hexagonal MnAl2Si in P6_3/mmc, No. 194; SevenNet-l3i5 (machine-learned potential); G_Hill: 44.98 GPa; Young's modulus (Voigt–Reuss–Hill average): 118.5 GPa; elastic stiffness c11: 204.7 GPa; elastic stiffness c12: 136.3 GPa; elastic stiffness c13: 39.28 GPa; elastic stiffness c33: 167.5 GPa
cubic Sc3InO in Pm-3m, No. 221; PET-OMat-S (machine-learned potential); bulk elastic modulus: 96 GPa
monoclinic ordered MgBr0.5I1.5 in Pm, No. 6, -1.5% uniaxial strain along [010]; MACE-MPA-0+D3(BJ) (machine-learned potential); atomic volume: 32.3 Å^3/atom
tetragonal Y4Zr in I4/m, No. 87; rev-vdW-DF2; ΔH_f: 0.08 eV/atom
B2NP in R3m, +4.5% biaxial strain in the (10-10) plane; hybrid DFT (HSE06); atomic volume: 9.3 Å^3/atom
orthorhombic Pr2CuNi3B4 in C222, No. 21; DFT-PBEsol; atomic volume: 12.3 Å^3/atom
trigonal HfNb2Au9 in P-3m1, No. 164, on the lattice of Nb2VAu9; MACE-MPA-0 (machine-learned potential); lowest zone-centre optic mode frequency (negative when imaginary): -39.17 cm-1
cubic MgTiRhTl in F-43m, No. 216; PET-OMAD-S+D3(BJ) (machine-learned potential) (remark: without LO-TO splitting); highest-frequency Γ mode without LO–TO splitting: 313 cm-1
rhombohedral SnGe2C in R3m, No. 160, at 4 GPa; HSEsol; mean density of states in a window of roughly ±0.2 eV centred on E_F: 0.016 states/eV per atom
TiSi2-type TiGe2; HSEsol; computed electronic band gap: 0.00 eV [experiment: band gap 0 eV (metallic, no gap)]
tetragonal VNbWC3 in I4mm, No. 107, +1.5% uniaxial strain along [100], other dimensions held; DFT (r2SCAN); mean density of states in a window of roughly ±0.2 eV centred on E_F: 0.465 states/eV per atom; total energy per atom referenced to zero strain: 4.238 meV per atom; σ_uniaxial (tensile > 0): 8.615 GPa
tetragonal Ru2Pt3Ag in P4/mmm, No. 123; DFT (LDA); mean density of states in a window of roughly ±0.2 eV centred on E_F: 1.253 states/eV per atom
Mn2B in I4/mcm; DFT (LDA); ΔH_f: -0.50 eV/atom [experiment: formation enthalpy -91.6 kJ/mol, or -0.316 eV/atom (tetragonal, 298 K)]
tetragonal AgNiGaAl in P4mm, No. 99; DFT-PBEsol; ΔH_f: -0.27 eV/atom
orthorhombic Si3Se4 in Pbam, No. 55, +0.8% uniaxial strain along [010]; DFT (r2SCAN); lattice parameter a: 8.180 Å; b: 10.76 Å; c lattice constant: 3.586 Å; ρ: 4.210 g cm⁻³; average distance from each atom to its closest neighbor: 2.454 Å; minimum first-shell coordination distance d_min of Si: 2.439 Å
Hf2ScN in P63/mmc, +2.4% uniaxial strain along [11-20]; DFT-PBEsol (remark: without LO-TO splitting); highest-frequency Γ mode without LO–TO splitting: 508 cm-1
monoclinic ordered Ge0.625Si0.375 in Cm, No. 8, +1% biaxial strain in the (010) plane; PET-OMat-S (machine-learned potential); atomic volume: 22.7 Å^3/atom
tetragonal CuCd2InS4 in I-42m, No. 121; DFT (r2SCAN); atomic volume: 23.2 Å^3/atom
trigonal RbNaAg2Se2 in P-3m1, No. 164; M05-2X; computed direct band gap: 3.500 eV
orthorhombic La2Pd2O3N in Fmmm, No. 69; MACE-MPA-0 (machine-learned potential); G_Hill: 53.58 GPa; Young's modulus (Voigt–Reuss–Hill average): 141.9 GPa; Voigt-Reuss-Hill Poisson ratio ν_VRH: 0.325; polycrystalline longitudinal sound velocity: 5.094 km s⁻¹; polycrystalline shear wave velocity: 2.596 km s⁻¹; Debye temperature from elastic wave velocities: 355.8 K
monoclinic CsRbAl2S4 in C2, No. 5, -3% uniaxial strain along [010]; DFT (r2SCAN); atomic volume: 29.6 Å^3/atom
tetragonal Au2HgPbTe4 in I-42m, No. 121; DFT-PBEsol; elastic stiffness c33: 54.95 GPa; elastic stiffness c44: 16.23 GPa; Voigt-Reuss-Hill Poisson ratio ν_VRH: 0.392; polycrystalline longitudinal sound velocity: 2.790 km s⁻¹; polycrystalline shear wave velocity: 1.178 km s⁻¹; Debye temperature from elastic wave velocities: 123.2 K
NaAgLiRhH6 in P3m1; DFT (r2SCAN); static dielectric constant κ: 7.5
tetragonal Pb3SnTi2O9 in P4mm, No. 99; DFT-PBEsol (remark: doubtful: it relaxed to a cell whose proportions differ from the given one's by over 8%); atomic volume: 13.0 Å^3/atom